First-principles data

[AM05] LaSc2Zn (space group P4/mmm) (remark: doubtful): Fermi velocity averaged over the Fermi surface = 2.780 10⁵ m/s